First-principles data

LaVOS2 (C2/m) / r²SCAN / quadrupole coupling size (O): 1.32 MHz / highest NQR line (O): 0.377 MHz